DFT results

Sn5Ge3Si4 (P3m1) was studied in PBEsol, where its ΔEf equals 0.14 eV atom⁻¹.

The (0 0 1) face of NiPt (I41/amd) (3.8 Å film) was studied in PBEsol, where its density of electronic states g(E) within roughly 0.2 eV on either side of the Fermi level equals 1.626 states/eV per atom, its spin polarization near the Fermi level equals -51.78 %, its highest spin moment of any atom equals 0.821 μ_B, its MAE (positive for easy axis) equals -2.829 meV/atom, its magnetocrystalline anisotropy constant times film thickness, K·t (positive for an easy axis) equals -13.34 mJ/m² and its orbital part of the moment on the most strongly magnetic element equals 0.038 μ_B.

Within HSE06, the (101) surface of TaNb4Ga3 (I4/mcm) (11.3 Å film) (remark: doubtful: the average over energy may be far from the value at the Fermi level itself, and can even change the other way) is found to have a density of electronic states g(E) within roughly 0.2 eV on either side of the Fermi level of 0.637 states/eV per atom.

A 2D slab of AsP was studied in PBEsol, where its electron affinity (EA) equals 4.05 eV.